When the reaction RuCpEt(CO)2 → RuC9H10O2* (in which the surface's Si-N bond parts; RuCpEt(CO)2 = dicarbonyl(cyclopentadienyl)(ethyl)ruthenium) on amorphous Si3N4 with 4.3 NH2 and 4.3 NH per 100 Å² of surface (1.16 nm² supercell) is calculated with HSE06-D3(BJ)//r2SCAN+rVV10 (remark: r2SCAN+rVV10 missed its lab check on barriers; its edge-sharing tetrahedra may be unusually reactive; one patch of a glass that a learned potential made; the slab has a lower form), the activation energy E_a referenced to the adsorbed state is 1.18 eV and the transition-state energy relative to the separated reactants is 0.27 eV.
When ZnO:Be (33.3 cat%), layered hexagonal structure with the layers fixed flat (fully relaxed, single Zn32Be16O48 SQS) is calculated with LDA (remark: not checked against measurements), the a-axis lattice parameter is 3.122 angstrom and the c is 4.611 angstrom.
We ran HSE06 on r2SCAN geometries on a Zn atom (bonded to 4 O; 3.05 Å from the defect) at interstitial H (charge -1; as H on metal; nearest metals Zn at 1.5 Å, In at 2.2 Å, Zn at 2.5 Å, In at 2.6 Å and Zn at 2.8 Å) in a-In-Zn-O (cation ratio In:Zn = 1:2) (remark: such values missed their lab check; a learned potential made the glass; usually not the lowest form at this charge; includes a lasting rearrangement of the glass) and found that its ⁶⁷Zn C_Q is 11.5 MHz.
We ran PBEsol on a cluster of 5 Sn atoms on graphene (most stable cluster geometry obtained, surface reaction not included) (remark: the same calculation in r2SCAN+rVV10 missed its lab check) and found that its average adatom–adatom binding energy per atom of the cluster, isolated-adatom reference (positive = attractive) is 2.29 eV, its adatom detachment energy (one atom, final state an isolated adatom) is 3.02 eV and its splitting energy into 3-atom + 2-atom adsorbed clusters is 4.43 eV.
We ran LAK on r2SCAN geometries on a Ga atom (bonded to 4 O at 1.84 to 1.86 Å) in a-In–Ga–Zn–O with cation ratio In:Ga:Zn = 2:3:1 (defect-free, melt-quenched sample 1) (remark: such values missed their lab check; a learned potential made the glass) and found that its C_Q(⁷¹Ga) is -7.5 MHz.
When the gas-phase ligand exchange SiH3N(CH3)2 + Zn(C2H5)2 → SiH3CH2CH3 + Zn(N(CH3)2)(C2H5) is calculated with PW6B95-D3(BJ)//ωB97X-D3(BJ) (remark: not checked against measurements), the enthalpy of reaction at 298 K is 11.7 kJ/mol.
When the step along [011] on the Al-ended (100) surface of RuAl in Pm-3m (unreconstructed, one layer high, from the vicinal (5 -1 1) surface with terraces 10.5 Å wide, second lowest-energy edge termination in PBEsol at midway chemical potentials, whose least coordinated atom is Al with 4 neighbours, with 1 more Al atom per period than the crystal and its terraces would have, for the Al atom with 8 neighbours within 3.09 Å) is calculated with PBEsol, the displacement Δz from the ideal bulk site along the outward normal of the vicinal surface is -0.22 angstrom and the mean bond strain with respect to the bulk crystal is -2.7 %.
When CCHCHCHCCHCH2CO(a) → CH2CHCCHCHCHC(a) + CO(a) on the rhodium (111) surface is calculated with r2SCAN+rVV10//rev-vdW-DF2 (remark: the same calculation in rev-vdW-DF2 missed its lab check; the slab's lower magnetic state isn't used), the activation barrier relative to the adsorbed reactant is 0.79 eV.